Relaxed structures from a DFT study of the C40 VSi2(0001) / 7 atomic planes of N-terminated rock-salt TiN(111) / C40 VSi2(0001) junction

They can include metastable forms and reference structures, such as a clean host or a free molecule. Learned potentials proposed many of the starting structures, and made any amorphous part.

One of the parted halves (30 Si and 15 V atoms), relaxed in r2SCAN with the first 18 atoms held:
45
Lattice="7.8698 0 0 -3.9349 6.8154 0 0 0 41" pbc="T T F"
V 1.967 1.136 6.5
Si 4.575 1.108 6.5
Si -0.64 1.164 6.5
V -1.967 3.408 6.5
Si 0.64 3.38 6.5
Si 3.295 3.435 6.5
Si -0.64 5.707 6.5
V 1.967 5.68 6.5
Si 4.575 5.652 6.5
Si 3.295 1.108 8.607
V 5.902 1.136 8.607
Si 0.64 1.164 8.607
Si -0.64 3.38 8.607
V 1.967 3.408 8.607
Si 4.575 3.435 8.607
V -1.967 5.68 8.607
Si 0.64 5.707 8.607
Si 3.295 5.652 8.607
V 0 0 10.714
Si 5.216 0.007 10.712
Si -1.282 2.265 10.712
Si 1.282 2.278 10.712
V 3.935 2.271 10.714
V 0 4.543 10.714
Si 2.653 4.537 10.712
Si 5.216 4.55 10.711
Si -1.282 6.809 10.712
V 1.968 1.136 12.798
Si 4.569 1.105 12.836
Si -0.632 1.168 12.836
V -1.966 3.409 12.797
Si 0.634 3.376 12.836
Si 3.302 3.439 12.836
Si 4.569 5.648 12.834
Si -0.632 5.711 12.835
V 1.968 5.679 12.798
V 1.969 3.406 14.85
V -1.968 5.679 14.848
V 5.904 1.133 14.85
Si 0.698 1.114 14.985
Si 3.239 1.151 14.984
Si -0.698 3.427 14.983
Si 4.633 3.385 14.983
Si 0.698 5.661 14.984
Si 3.241 5.701 14.982

One of the parted halves (30 Si and 15 V atoms, net moment 11.3 μB), relaxed in r2SCAN with the first 18 atoms held:
45
Lattice="7.8698 0 0 -3.9349 6.8154 0 0 0 41" pbc="T T F"
V 1.967 1.136 6.5
Si 4.575 1.108 6.5
Si -0.64 1.164 6.5
V -1.967 3.408 6.5
Si 0.64 3.38 6.5
Si 3.295 3.435 6.5
Si -0.64 5.707 6.5
V 1.967 5.68 6.5
Si 4.575 5.652 6.5
Si 3.295 1.108 8.607
V 5.902 1.136 8.607
Si 0.64 1.164 8.607
Si -0.64 3.38 8.607
V 1.967 3.408 8.607
Si 4.575 3.435 8.607
V -1.967 5.68 8.607
Si 0.64 5.707 8.607
Si 3.295 5.652 8.607
V -0.001 0 10.714
Si 5.215 0.004 10.716
Si -1.281 2.268 10.716
Si 1.28 2.276 10.716
V 3.934 2.272 10.714
V -0.001 4.544 10.714
Si 2.654 4.54 10.716
Si 5.215 4.548 10.716
Si -1.281 6.812 10.716
V 1.967 1.136 12.811
Si 4.568 1.109 12.833
Si -0.635 1.163 12.833
Si 0.633 3.381 12.833
Si 3.3 3.435 12.833
V 5.901 3.408 12.811
Si -0.635 5.706 12.833
V 1.966 5.679 12.811
Si 4.568 5.653 12.833
V 5.901 1.136 14.892
V 1.966 3.408 14.892
V -1.969 5.68 14.893
Si 0.688 1.126 14.974
Si 3.244 1.146 14.974
Si -0.691 3.418 14.975
Si 4.623 3.398 14.974
Si 0.688 5.669 14.973
Si 3.245 5.69 14.974

One of the parted halves (28 N, 28 Si, 21 Ti and 14 V atoms), relaxed in r2SCAN with the first 18 atoms held:
91
Lattice="7.8698 0 0 -3.9349 6.8154 0 0 0 41" pbc="T T F"
Si 0.266 0.017 30.997
Si 2.826 0.017 30.997
V 5.481 0.017 30.997
Si -1.109 2.289 30.997
V 1.546 2.289 30.997
Si 4.201 2.289 30.997
V -2.389 4.561 30.997
Si 0.266 4.561 30.997
Si 2.826 4.561 30.997
Si 2.186 1.125 33.103
V -0.421 1.153 33.103
Si 4.841 1.181 33.103
Si -1.749 3.397 33.103
V 3.513 3.425 33.103
Si 0.906 3.453 33.103
Si -3.029 5.724 33.103
V -0.421 5.697 33.103
Si 2.186 5.669 33.103
N 1.165 0.925 16.358
N 6.221 1.897 16.358
N 3.414 2.87 16.355
N 0.608 3.849 16.362
N -2.211 4.82 16.353
N 2.849 5.792 16.362
N 0.042 6.766 16.363
Ti 7.349 0.603 17.124
Ti 4.533 1.574 17.132
Ti 1.729 2.545 17.137
Ti -1.079 3.522 17.114
Ti 3.972 4.491 17.12
Ti 1.166 5.47 17.139
Ti -1.646 6.442 17.124
N 5.668 0.269 18.677
N 2.853 1.265 18.66
N 0.044 2.216 18.653
N 5.095 3.198 18.673
N 2.299 4.163 18.671
N -0.534 5.142 18.663
N -3.324 6.114 18.679
Ti -2.193 4.795 19.745
Ti 1.172 0.916 19.796
Ti 6.28 1.877 19.777
Ti 3.418 2.859 19.806
Ti 0.612 3.861 19.823
Ti 2.841 5.768 19.816
Ti 0.037 6.777 19.827
N 7.356 0.594 21.039
N 4.533 1.561 21.046
N -1.11 3.509 21.011
N 1.181 5.453 21.042
N -1.635 6.449 21.02
N 1.734 2.565 21.057
N 3.982 4.512 21.071
Ti 5.604 0.251 22.242
Ti 0.016 2.259 22.243
Ti 5.107 3.164 22.212
Ti -0.5 5.13 22.191
Ti -3.251 6.192 22.231
Ti 2.799 1.292 22.327
Ti 2.228 4.173 22.328
N -0.005 6.737 23.313
N 1.07 0.935 23.501
N 6.3 1.755 23.464
N 3.476 3.023 23.531
N 0.479 3.844 23.591
N 3.059 5.838 23.637
N -2.225 4.69 23.674
Si 7.385 0.642 24.447
V 1.879 2.414 24.605
Si 3.962 4.572 24.56
V 4.992 2.34 24.848
Si -0.75 4.447 24.761
Si 3.609 0.278 24.967
Si 2.158 1.12 26.729
Si -1.738 3.436 26.749
Si 0.946 3.491 26.694
Si 4.88 1.004 26.821
V -0.438 1.131 26.802
V 3.567 3.526 26.78
Si 2.223 5.694 26.795
Si -3.057 5.754 26.798
V -0.437 5.637 26.857
Si 0.9 1.126 28.883
V 3.502 1.154 28.896
Si 6.142 1.176 28.902
V -0.409 3.412 28.868
Si 2.194 3.444 28.873
Si 4.821 3.403 28.892
Si -1.751 5.73 28.907
Si 0.917 5.658 28.903
V 3.512 5.7 28.934

One of the parted halves (28 N, 28 Si, 21 Ti and 14 V atoms, net moment 5.9 μB), relaxed in r2SCAN with the first 18 atoms held:
91
Lattice="7.8698 0 0 -3.9349 6.8154 0 0 0 41" pbc="T T F"
Si 0.266 0.017 30.997
Si 2.826 0.017 30.997
V 5.481 0.017 30.997
Si -1.109 2.289 30.997
V 1.546 2.289 30.997
Si 4.201 2.289 30.997
V -2.389 4.561 30.997
Si 0.266 4.561 30.997
Si 2.826 4.561 30.997
Si 2.186 1.125 33.103
V -0.421 1.153 33.103
Si 4.841 1.181 33.103
Si -1.749 3.397 33.103
V 3.513 3.425 33.103
Si 0.906 3.453 33.103
Si -3.029 5.724 33.103
V -0.421 5.697 33.103
Si 2.186 5.669 33.103
N 1.149 0.891 16.328
N 6.204 1.864 16.328
N 3.398 2.836 16.326
N 0.591 3.814 16.333
N -2.226 4.785 16.325
N 2.832 5.758 16.331
N 0.027 6.731 16.333
Ti 7.332 0.568 17.092
Ti 4.517 1.539 17.101
Ti 1.712 2.511 17.107
Ti -1.096 3.487 17.089
Ti 3.956 4.458 17.09
Ti 1.149 5.435 17.108
Ti -1.661 6.407 17.095
N 5.653 0.235 18.646
N 2.837 1.228 18.632
N 0.024 2.182 18.625
N 5.083 3.162 18.644
N 2.283 4.131 18.64
N -0.55 5.11 18.633
N -3.345 6.08 18.648
Ti 6.25 1.844 19.743
Ti -2.207 4.77 19.725
Ti 1.156 0.888 19.763
Ti 3.4 2.832 19.776
Ti 0.593 3.824 19.802
Ti 2.827 5.734 19.776
Ti 0.015 6.738 19.798
N 7.344 0.557 21.009
N 4.52 1.526 21.015
N 1.716 2.535 21.024
N -1.125 3.478 20.988
N 3.963 4.476 21.04
N 1.159 5.424 21.015
N -1.652 6.413 20.994
Ti 5.587 0.213 22.221
Ti 0.01 2.229 22.213
Ti 5.091 3.128 22.181
Ti -0.516 5.098 22.179
Ti -3.279 6.144 22.193
Ti 2.779 1.254 22.262
Ti 2.217 4.149 22.289
N -0.025 6.729 23.303
N 6.304 1.709 23.423
N 1.06 0.901 23.455
N 3.457 2.969 23.489
N 0.461 3.819 23.557
N 3.048 5.805 23.617
N -2.25 4.588 23.704
Si 7.395 0.615 24.417
V 1.853 2.405 24.612
Si 3.909 4.527 24.551
V 5.052 2.364 24.816
Si -0.744 4.399 24.762
Si 3.605 0.25 24.962
Si 2.154 1.092 26.723
Si 0.935 3.487 26.709
Si 4.889 1.007 26.795
V -0.432 1.127 26.785
Si -1.74 3.437 26.768
V 3.548 3.534 26.788
Si -3.066 5.74 26.791
Si 2.225 5.689 26.793
V -0.438 5.628 26.852
Si 0.899 1.126 28.876
V 3.506 1.155 28.88
Si 6.14 1.177 28.892
V -0.414 3.413 28.876
Si 2.192 3.445 28.871
Si 4.822 3.401 28.892
Si -1.755 5.729 28.902
Si 0.92 5.662 28.9
V 3.513 5.7 28.936
